Simulation summary

| formula | case | functional | remark | result |
|---|---|---|---|---|
| substrate-free Hf$_{0.5}$Zr$_{0.5}$O$_2$ film 3 cation layers thick, cut parallel to the ($\bar{1}$11) plane of the monoclinic P21/c crystal | Hf and Zr in alternate planes, with 4 × (O replaced by 2 F) on each face per 44 Å² cell | PBEsol on r2SCAN+rVV10 geometries | not checked against measurements | absolute vacuum-level difference between the two surfaces 0.05 eV |
| a free-standing (210) film of 8 cation layers cut from antipolar orthorhombic (Pbca) HfO2 | indexed on a 10.0 × 5.2 × 5.0 Å cell, with 6 H2O taken up on each face per 73 Å² cell | r2SCAN+rVV10 | not checked against measurements; sensitive to the arrangement of H | absolute vacuum-level difference between the two surfaces 0.00 eV; IP − IP_bare (each from the bulk valence band edge and averaged over both faces) -0.01 eV |
| unsupported (010) thin film of brookite-phase TiO$_2$ with 6 cation layers | indexed on a 9.2 × 5.4 × 5.1 Å cell, with 2 HF taken up on each face per 47 Å² cell | LDA on r2SCAN+rVV10 geometries | not checked against measurements; sensitive to the arrangement of H | absolute vacuum-level difference between the two surfaces 0.39 eV |
| unsupported (101) nanosheet comprising 5 cationic layers of t-ZrO$_2$ (P42/nmc) | indexed on a 3.6 × 3.6 × 5.2 Å cell, with 4 × (O replaced by NH) on each face per 45 Å² cell | r2SCAN on r2SCAN+rVV10 geometries | not checked against measurements; sensitive to the arrangement of H | absolute vacuum-level difference between the two surfaces 0.06 eV |